Computed values

Q: What does DFT (PBEsol) give for CuAlSeS [No. 9]?
A: The hole mass (harmonic mean over directions) is 0.450 m_e, the shear modulus (Hill average) is 32.77 GPa, the Young's modulus (Hill average) is 86.72 GPa, the highest zone-centre vibration of the computed cell is 424.0 cm⁻¹, the energy of mixing from CuAlSe2 and CuAlS2 in the I-42d structure is 4.140 meV/atom and the Poisson's ratio (Hill average) is 0.323.

Q: What does DFT (PBEsol) give for CoHgC4N4Se3S [No. 1] (on the lattice of CdHgC4N4Se3S) (remark: without LO-TO splitting)?
A: The highest zone-center phonon is 2111 cm-1.

Task: estimate the SevenNet-l3i5 (machine-learned potential) result for ScCuRhSi2 [No. 119] (remark: without LO-TO splitting).
Answer: highest zone-center phonon 492 cm-1

Q: What does rMS-RPBEl give for Ag2InBS4 [No. 82] (+3% biaxial strain in the (001) plane, other dimensions held)?
A: The energy relative to the unstrained cell is 14.20 meV/atom and the mean in-plane stress, positive in tension is 3.516 GPa.

Task: estimate the MACE-MPA-0 (machine-learned potential) result for TaSnSe2 [No. 187] (-2.25% uniaxial strain along [1-100], other dimensions held) (remark: without LO-TO splitting).
Answer: highest zone-center phonon 257 cm-1

Task: estimate the DFT (PBEsol) result for BeHg6Te7 [No. 160] (remark: without LO-TO splitting).
Answer: highest zone-center phonon 458 cm-1

Task: estimate the HSEsol result for CaLa2Co2 [No. 10] (remark: doubtful: this method may have relaxed the cell to another structure than the given one).
Answer: density of states within about 0.4 eV of the Fermi level 0.558 states/eV per atom

Task: estimate the r2SCAN meta-GGA result for Sc4AuIn3 [No. 123].
Answer: formation energy -0.61 eV/atom

Task: estimate the HSE06 hybrid DFT result for NbZrCu2 [P4mm].
Answer: lowest optical phonon at the zone centre (negative if imaginary) 142.6 cm⁻¹

Q: What does r2SCAN+D3(BJ) give for TiPt2S3Se3 [No. 156] (-3% biaxial strain in the (0001) plane) (remark: without LO-TO splitting)?
A: The highest zone-center phonon is 369 cm-1.

Task: estimate the DFT (PBEsol) result for MgZn2In2O6 [No. 160].
Answer: bulk modulus 139 GPa

Task: estimate the TASK result for Pb2Si5C [No. 35] (on the lattice of Sn2Si5C).
Answer: density of states within about 0.2 eV of the Fermi level 0.122 states/eV per atom

Q: What does DFT (PBEsol) give for KCdCl2Br [No. 123]?
A: The electron effective mass is 0.21 m_e.

Task: estimate the DFT-LDA result for KLiO [Cmce] (+1.5% shear strain between [100] and [010]).
Answer: energy relative to the unstrained cell -0.080 meV/atom and shear stress -0.033 GPa

Q: What does AM05+U give for GdCuOSe [No. 129] (+2.25% uniaxial strain along [100], other dimensions held)?
A: The magnetic moment is 1.75 μB/atom.

Task: estimate the DFT (PBEsol) result for Sr4SbPBr2 [I-4m2] (remark: doubtful).
Answer: static dielectric constant 14.9

Q: What does HSE06 hybrid DFT give for MoPtAl2 [P4/mmm] (on the lattice of MoCuAl2) (remark: doubtful: differences from other cells or methods may come from unequal k-meshes, smearings or other settings)?
A: The lowest optical phonon at the zone centre (negative if imaginary) is 114.0 cm⁻¹.

Task: estimate the r2SCAN meta-GGA result for GaAl2PAs2 [No. 44].
Answer: volume 22.0 Å³/atom

Task: estimate the PET-OMAD-S+D3(BJ) (machine-learned potential) result for InGa2P2As [No. 1].
Answer: shear modulus (Hill average) 35.93 GPa, Young's modulus (Hill average) 92.80 GPa, highest zone-centre vibration of the computed cell 367.8 cm⁻¹, energy of mixing from Ga3P2As and In3P2As in the C222 structure 11.14 meV/atom, Poisson's ratio (Hill average) 0.291 and Vickers hardness (empirical estimate) 5.425 GPa

Q: What does PBEsol+D3(BJ) give for Ag2In [Immm]?
A: The density of states within about 0.2 eV of the Fermi level is 0.276 states/eV per atom.

Q: What does DFT (PBEsol) give for Sn2SiGe3 [No. 156]?
A: The density of states within about 0.2 eV of the Fermi level is 0.063 states/eV per atom, the shear modulus (Hill average) is 35.06 GPa, the Young's modulus (Hill average) is 87.81 GPa, the elastic constant C11 is 107.9 GPa, the elastic constant C12 is 36.74 GPa and the elastic constant C13 is 30.31 GPa.

Q: What does HSE06 hybrid DFT give for AlGeP [P3m1]?
A: The computed band gap is 1.27 eV.

Q: What does LDA (VWN) give for half-Heusler HfPtGe (+1.2% uniaxial strain along [001]) (remark: doubtful: the result may owe much to the strain of another method's geometry)?
A: The computed band gap is 1.02 eV.

Q: What does r2SCAN meta-GGA give for CsKAg2ZrS4 [No. 3] (+2.4% biaxial strain in the (010) plane)?
A: The lattice constant a is 6.277 Å, the lattice constant b is 6.043 Å, the lattice constant c is 7.502 Å, the density is 3.801 g/cm³, the mean distance to the nearest neighbour is 2.716 Å and the shortest distance from S to its first shell of neighbours is 2.426 Å.

Task: estimate the DFT (PBEsol) result for Cs2ZnMgI2Br4 [I4/mmm] (remark: without LO-TO splitting).
Answer: highest zone-center phonon 227 cm-1

Task: estimate the HSE06 hybrid DFT result for MgSF [No. 12].
Answer: formation energy -2.20 eV/atom

Task: estimate the rVV10 result for ZnAsS3 [No. 12] (+1.5% biaxial strain in the (001) plane).
Answer: computed band gap 0.97 eV

Task: estimate the SevenNet-l3i5 (machine-learned potential) result for Hf2TiSiC4 [No. 156].
Answer: lowest optical phonon at the zone centre (negative if imaginary) 54.79 cm⁻¹

Q: What does HSE06 hybrid DFT give for MgHf4Zn [No. 123]?
A: The density of states within about 0.4 eV of the Fermi level is 0.530 states/eV per atom.

Task: estimate the HSE06 hybrid DFT result for quaternary Heusler MnCoNiSn (-0.5% biaxial strain in the (001) plane).
Answer: density of states within about 0.2 eV of the Fermi level 0.162 states/eV per atom, spin polarisation near the Fermi level 51.67 %, largest spin moment on one atom 4.117 μB, energy relative to the unstrained cell 0.258 meV/atom and mean in-plane stress, positive in tension -0.752 GPa

Q: What does DFT (PBEsol) give for Ba3B2Sn3O12 [P-62m] (remark: doubtful)?
A: The hole mass (harmonic mean over directions) is 2.203 m_e.

Q: What does HSE06+D3 give for ZrSSe [No. 11] (+0.75% biaxial strain in the (100) plane)?
A: The longest distance from Se to its first shell of neighbours is 2.697 Å and the strain normal to the (100) plane is -0.318 %.